Computed values

MgRu₄Ta₃ [I4/mmm, no. 139]
functional: r²SCAN
plasma energy: 3.4 eV
root mean square Fermi speed: 0.38 ×10⁶ m/s
states of both spins at Fermi level: 0.49 per eV per atom
electron phonon coupling lambda: 0.44
transport electron phonon coupling: 0.59
phonon energy below which half of the transport coupling lies: 18 meV

In₆LaY₅ [Immm, no. 71]
functional: r²SCAN
plasma energy: 3.3 eV
root mean square Fermi speed: 0.50 ×10⁶ m/s
coupling weighted logarithmic mean phonon energy: 8.7 meV
coupling weighted root mean square phonon energy: 11 meV
lambda times mean square phonon energy: 37 meV²
phonon energy below which half of lambda lies: 9.1 meV

Ir₅Sn₇ [I4mm, no. 107]
functional: PBEsol + spin-orbit coupling
plasma energy: 2.4 eV
root mean square Fermi speed: 0.29 ×10⁶ m/s
coupling weighted logarithmic mean phonon energy: 11 meV
coupling weighted root mean square phonon energy: 14 meV
lambda times mean square phonon energy: 98 meV²
phonon energy below which half of lambda lies: 12 meV

PPtSm [P-6m2, no. 187]
functional: r²SCAN
plasma energy (a): 4.0 eV
plasma energy (c): 3.7 eV

Cu₅Eu [P6/mmm, no. 191]
functional: PBEsol
plasma energy (carriers by spin, majority): 2.9 eV
states at Fermi level (carriers by spin, majority): 0.37 per eV per atom
electron phonon coupling lambda (carriers by spin, majority): 0.16
transport electron phonon coupling (carriers by spin, majority): 0.18
plasma energy (carriers by spin, minority): 3.7 eV
states at Fermi level (carriers by spin, minority): 0.25 per eV per atom

ZrCu5 [F-43m]
functional: r²SCAN
plasma energy: 4.2 eV
root mean square Fermi speed: 0.39 ×10⁶ m/s
states of both spins at Fermi level: 0.60 per eV per atom
electron phonon coupling lambda: 0.47
transport electron phonon coupling: 0.47
phonon energy below which half of the transport coupling lies: 16 meV

B₂Rh₆Sn₅ [P-62m, no. 189]
functional: r²SCAN
plasma energy (a): 3.3 eV
plasma energy (c): 3.7 eV

AlCo₂Gd₂ [Immm, no. 71]
functional: PBEsol
plasma energy (carriers by spin, majority): 2.1 eV
states at Fermi level (carriers by spin, majority): 0.41 per eV per atom
electron phonon coupling lambda (carriers by spin, majority): 0.64
transport electron phonon coupling (carriers by spin, majority): 0.59
plasma energy (carriers by spin, minority): 2.1 eV
states at Fermi level (carriers by spin, minority): 0.37 per eV per atom

PrSn₂ [Cmmm, no. 65]
functional: r²SCAN
plasma energy (a): 4.9 eV
plasma energy (b): 3.6 eV
plasma energy (c): 4.6 eV

Ga₂Lu [Imma, no. 74]
functional: r²SCAN
plasma energy: 4.7 eV
root mean square Fermi speed: 0.61 ×10⁶ m/s
states of both spins at Fermi level: 0.43 per eV per atom
electron phonon coupling lambda: 0.43
transport electron phonon coupling: 0.47
phonon energy below which half of the transport coupling lies: 13 meV

In₃Te₄ [R-3m, no. 166]
functional: PBEsol + spin-orbit coupling
plasma energy: 3.2 eV
root mean square Fermi speed: 0.75 ×10⁶ m/s
states of both spins at Fermi level: 0.21 per eV per atom
electron phonon coupling lambda: 0.42
transport electron phonon coupling: 0.48
phonon energy below which half of the transport coupling lies: 6.8 meV

Pd5SnSi [P4/mmm]
functional: PBEsol + spin-orbit coupling
plasma energy: 3.3 eV
root mean square Fermi speed: 0.67 ×10⁶ m/s
coupling weighted logarithmic mean phonon energy: 13 meV
coupling weighted root mean square phonon energy: 18 meV
lambda times mean square phonon energy: 37 meV²
phonon energy below which half of lambda lies: 13 meV

RhSe₂ (rhodium diselenide) [Pnma, no. 62]
functional: PBEsol
plasma energy: 1.6 eV
root mean square Fermi speed: 0.25 ×10⁶ m/s
coupling weighted logarithmic mean phonon energy: 14 meV
coupling weighted root mean square phonon energy: 19 meV
lambda times mean square phonon energy: 90 meV²
phonon energy below which half of lambda lies: 15 meV

Ni₂Sc₂Sn [P4/mbm, no. 127]
functional: PBEsol + spin-orbit coupling
plasma energy: 4.3 eV
root mean square Fermi speed: 0.40 ×10⁶ m/s
states of both spins at Fermi level: 0.73 per eV per atom
electron phonon coupling lambda: 0.40
transport electron phonon coupling: 0.43
phonon energy below which half of the transport coupling lies: 16 meV

CLa₆Mg₂₃ [Fm-3m, no. 225]
functional: r²SCAN
plasma energy: 1.8 eV
root mean square Fermi speed: 0.18 ×10⁶ m/s
coupling weighted logarithmic mean phonon energy: 13 meV
coupling weighted root mean square phonon energy: 18 meV
lambda times mean square phonon energy: 170 meV²
phonon energy below which half of lambda lies: 12 meV

GePt₂ [I4/mmm, no. 139]
functional: PBEsol + spin-orbit coupling
plasma energy: 6.6 eV
root mean square Fermi speed: 1.00 ×10⁶ m/s
states of both spins at Fermi level: 0.27 per eV per atom
electron phonon coupling lambda: 0.29
transport electron phonon coupling: 0.29
phonon energy below which half of the transport coupling lies: 8.0 meV